DFT results

At the r²SCAN level, CdGe2Li4Pd in P-4m2, #115 shows a ρ of 5.40 g/cm3, a decomposition energy (negative if stable) of -2 meV/atom, a crystal binding energy relative to isolated atoms of 2.85 eV atom⁻¹ and a D(E_F) of 0.25 per eV per atom. According to r²SCAN+U, NiO12Re2Sr4 in R-3m, #166 has a ρ of 6.85 g/cm3.